Simulation summary

compound, space group, functional, result
Pd5Ag2Si3, Pm, r2SCAN, formation enthalpy -0.5 eV/atom
Ti2Ni4P3, P-62m, r2SCAN+rVV10, average volume per atom 12 Å³/atom